We ran PBE on La2O2Te (space group I4/mmm) (+3% biaxial strain in the (001) plane) (remark: doubtful) and found that its mean electron effective mass is 1.52 m_e.
When GaBP₂ (space group P-4m2) is calculated with GLLB-SC, the mean electron effective mass is 0.26 m_e.
When Al₂InN₃ (space group P3m1) is calculated with PBEsol, the mean electron effective mass is 0.19 m_e.
When CdMg₃Se₄ (space group P-43m) is calculated with PBEsol, the mean electron effective mass is 0.16 m_e.